Compound	Symmetry	System	Functional	Remark	Result	experimental value
Mg<sub>2</sub>Rh<sub>3</sub>Te	P-3m1	-	DFT-r2SCAN	-	Curie temp. 153 K; T<sub>ord</sub> (mean field) 201 K; θ<sub>CW</sub> 201 K; spin-wave exchange stiffness D 878 meV Å²; micromagnetic exchange stiffness 3.4 pJ/m	-
wurtz-stannite CdCu<sub>2</sub>S<sub>4</sub>Si	-	r2SCAN-optimized structure	G0W0@r²SCAN	-	computed band gap 2.4 eV	band gap = 2.45 eV (wurtz-stannite, 300 K, indirect)
AgCa<sub>5</sub>Cl<sub>12</sub>	C2/m	-	r²SCAN+rVV10 shifted to the HSE06 gap	-	photon energy hν at the 10 per micron onset of direct absorption 3.94 eV	-
Br<sub>6</sub>HgNpSr	P312	-	r²SCAN+rVV10	-	modulus of the mercury nuclear quadrupole coupling e²Qq/h 1.57 MHz; highest ν<sub>NQR</sub>(Hg) 0.786 MHz	-
Al<sub>2</sub>BPt<sub>6</sub>	Fm-3m	-	DFT-r2SCAN	-	zz component of the Pt electric-field-gradient tensor in its principal axis system -9.25 ×10²¹ V/m²; asymmetry parameter η of the Pt EFG tensor 0.00	-
AuCa<sub>6</sub>NPd<sub>2</sub>	P2<sub>1</sub>/c	-	DFT-r2SCAN	-	zz component of the Au electric-field-gradient tensor in its principal axis system -6.01 ×10²¹ V/m²; asymmetry parameter η of the Au EFG tensor 0.15; modulus of the gold nuclear quadrupole coupling e²Qq/h 79.5 MHz; highest ν<sub>NQR</sub>(Au) 39.9 MHz	-
Pd<sub>3</sub>PtSc<sub>4</sub>	R-3m	-	DFT-r2SCAN	-	zz component of the Pt electric-field-gradient tensor in its principal axis system 1.53 ×10²¹ V/m²; asymmetry parameter η of the Pt EFG tensor 0.00	-
ZrCuAuAl	P63mc	-	DFT-r2SCAN	-	zz component of the Au electric-field-gradient tensor in its principal axis system -0.72 ×10²¹ V/m²; asymmetry parameter η of the Au EFG tensor 0.00; modulus of the gold nuclear quadrupole coupling e²Qq/h 9.53 MHz; highest ν<sub>NQR</sub>(Au) 4.77 MHz	-
FeIr<sub>3</sub>	Pmmm	-	r²SCAN + spin-orbit coupling	-	μ<sub>orb</sub> of Fe (spins ∥ a) 0.080 μ_B	-
Sc8IrGa2	C2/m	193Ir Mössbauer spectrum	DFT-r2SCAN	-	quadrupolar splitting for Ir 2.65 mm/s; zz component of the Ir electric-field-gradient tensor in its principal axis system 15.5 ×10²¹ V/m²; asymmetry parameter η of the Ir EFG tensor 0.83	-
Cl<sub>6</sub>HgSbV	P312	-	r²SCAN + spin-orbit coupling	-	MCA constant 0.042 MJ/m³; magnetic anisotropy ΔE 0.078 meV per magnetic atom	-
MoSe<sub>2</sub>/BiTeCl vdW heterojunction	-	-	HSE06 with a spin-orbit shift	unreliable, as it has next to no gap	computed E<sub>g</sub>(BiTeCl) 1.337 eV; computed E<sub>g</sub>(MoSe<sub>2</sub>) 1.795 eV	-